## Ge$_2$Sc$_2$Se$_2$Te$_3$(010) surface (space group Cm), film thickness 8.5 Å
DFT-HSE06 results
computed smallest direct gap: 1.684 eV

## rock-salt NaBr, neutral bromine vacancy (V$_{Br}$), calculated in a cell of 32 atoms
DFT-PBEsol results
mean outward shift of the defect site's first shell of neighbours: -0.019 Å
largest shift of a host atom: 0.019 Å